Compound; Case; Functional; Remark; Transition level below conduction band (+1/-1) [eV]; Transition level above valence band (+1/-1) [eV]
nitrogen substituting for oxygen in amorphous InGaZnO4 with a low density of 5.24 g/cm³; O site, originally CN = 4 with r(Ga–O) = 1.86, 1.90 Å and r(Zn–O) = 2.03, 2.27 Å; DD-PBE0; "a learned potential made the glass; not checked against measurements, and a related check on crystals missed; one site in one model; includes a lasting rearrangement of the glass"; 2.00; 1.73